amorphous SiO₂ with 4.1 OH per 100 Å² of surface, reaction [C2H2N3]* + Ru(EtCp)2 → EtCp* + [C2H2N3]Ru(EtCp) (Ru(EtCp)2 = bis(ethylcyclopentadienyl)ruthenium) at a full inhibitor layer of 1,2,4-triazole (bound by triazole + OH* → C2H2N3* + H2O; 3.4 per nm²), less one molecule per cell,, surface cell area 1.45 nm², p = 10 Pa | transition-state theory on HSE06-D3(BJ)//r2SCAN+rVV10 (remark: not checked against measurements; a higher saddle may lie on the way; from a constrained structure, not a true saddle; one patch of a glass that a learned potential made; the by-product is still bonded; the slab has a lower form; with estimated vibrations) | log10 of net reaction events per site per second at 150 °C, disregarding competing reactions -38.4 | log10 of net reaction events per site per second at 250 °C, disregarding competing reactions -31.7 | log10 of net reaction events per site per second at 350 °C, disregarding competing reactions -27.1
pristine Ru(0001), reaction Hf(NMe2)4 → Hf(NMe2)3* + NMe2* (Hf(NMe2)4 = tetrakis(dimethylamido)hafnium) at a full inhibitor layer of methanesulfonic acid (bound by MeSO3H → CH3SO3* + ½ H2; 5.7 per nm²), less one molecule per cell,, surface cell area 1.57 nm², p = 10 Pa | transition-state theory on rev-vdW-DF2//r2SCAN+rVV10 (remark: not checked against measurements; from a constrained structure, not a true saddle; the final products' energy is unknown; with estimated vibrations) | log10 of net reaction events per site per second at 150 °C, disregarding competing reactions -51.4 | log10 of net reaction events per site per second at 250 °C, disregarding competing reactions -42.8 | log10 of net reaction events per site per second at 350 °C, disregarding competing reactions -37.0
amorphous Si₃N₄ film surface with NH₂ and NH site densities of 4.3 and 4.3 nm⁻², respectively, reaction N-[C3H7Cl2Si]* + Hf(NMe2)4 → N-Hf(NMe2)3* + [C3H7Cl2Si]NMe2 (Hf(NMe2)4 = tetrakis(dimethylamido)hafnium) at a full inhibitor layer of trichloro(propyl)silane (bound by Si(nPr)Cl3 + H* → SiC3H7Cl2* + HCl; 2.6 per nm²), less one molecule per cell,, surface cell area 1.16 nm², p = 10 Pa | transition-state theory on optB88-vdW//r2SCAN+rVV10 (remark: not checked against measurements; a higher saddle may lie on the way; from a constrained structure, not a true saddle; its edge-sharing tetrahedra may be unusually reactive; one patch of a glass that a learned potential made; the separated products may be too high; the slab has a lower form; with estimated vibrations) | log10 of net reaction events per site per second at 150 °C, disregarding competing reactions -32.5 | log10 of net reaction events per site per second at 250 °C, disregarding competing reactions -27.6 | log10 of net reaction events per site per second at 350 °C, disregarding competing reactions -24.2